Calculated properties

The etch step *RuF4 + *F → RuF5(g) (the Ru is an adatom, and takes F from the terrace) on RuAl(110) surface carrying 9.0 F atoms per nm² on its terrace (1.00 nm² surface cell) was studied in RPBE//r²SCAN+rVV10 (remark: not checked against measurements; includes a rearrangement of the surface; its electronic state is in doubt; other bonds change too; r2SCAN+rVV10's magnetism here may be an artefact), where its transition-state energy relative to the initial state of the path equals 0.53 eV and its reverse barrier from the adsorbed products equals 0.00 eV.
Within HSE06-D3(BJ)//r²SCAN+rVV10, the ligand transfer F* + Zn(C2H5)2 → C2H5* + ZnF(C2H5), which hands C2H5 to a top Hf atom (originally bonded to 6 F) on HfF₄ (100) surface (1.52 nm² surface cell) (remark: r2SCAN+rVV10 missed its lab check on barriers; a higher saddle may lie on the way; the barrier may be largely the molecule's release from another site) is found to have an Ea from the adsorbed state of 0.17 eV, an ETS − E_separated reactants of -0.62 eV, a reverse barrier from the adsorbed products of 0.41 eV and a max_(i<j) (Ej − Ei) along the reaction path, including desorption of 1.89 eV.